{"formula": "FeLi₃Cs₂O₄", "sg": "Ibam, orthorhombic", "xc": "r2SCAN+U", "distance to the next valence band of its spin [eV]": 0.00}
{"formula": "NpCeS₄", "sg": "P4/mmm, tetragonal", "xc": "r2SCAN", "distance to the next valence band of its spin [eV]": 0.02}